First-principles data

compound, symmetry, functional, permittivity at 633 nm (ε1), permittivity at 633 nm (ε2)
La2Pd5Zn3, #72, r2SCAN, -1.2, 16
ThSc2, #166, r2SCAN, -5.4, 31
YPd2Ge, #62, r2SCAN, 1.8, 23
Sc2C (discandium carbide), #227, r2SCAN, 2.4, 19
YScCu3, Cmcm, r2SCAN, -12, 9.3
Ir3Ge2P2, #14, r2SCAN, 9.0, 16
Eu (europium), #67, r2SCAN, -5.6, 15
Zr3Mo, #123, r2SCAN, -3.5, 19